crystal	system	theory	remark	result
pristine (100) surface of TiN	reaction RuCp2 → C10H9Ru* + H* (by C-H scission, with the H going to the surface's N; RuCp2 = bis(cyclopentadienyl)ruthenium) at a full inhibitor layer of aniline (bound by aniline → C6H6N* + ½ H2; 4.5 per nm²), less one molecule per cell,, 1.78 nm² cell	r²SCAN+rVV10	-	atoms-in-molecules (AIM) charge of the reacting Ti atom at the transition state 1.91 e; atoms-in-molecules (AIM) charge of the reacting N atom at the transition state -1.73 e; atoms-in-molecules (AIM) charge of the reacting C atom at the transition state -0.50 e; atoms-in-molecules (AIM) charge of the reacting H atom at the transition state 0.37 e
amorphous TiO2 with 4.1 OH/nm²	reaction C4H12NOSi* + H* → C4H13NOSi at a full inhibitor layer of bis(dimethylamino)dimethylsilane (bound by SiMe2(NMe2)2 + H* → SiC4H12N* + C2H7N; 2.0 per nm²), 1.46 nm² cell	r²SCAN+rVV10	one patch of a glass that a learned potential made	atoms-in-molecules (AIM) charge of the reacting Ti atom at the transition state 2.31 e; atoms-in-molecules (AIM) charge of the reacting H atom at the transition state 0.66 e; atoms-in-molecules (AIM) charge of the reacting N atom at the transition state -1.45 e